{"formula": "Ti4C3O", "sg": "#221", "xc": "RPA@r2SCAN", "alloy formation enthalpy from the Fm-3m parent compounds TiC and TiO [meV atom⁻¹]": -97.53}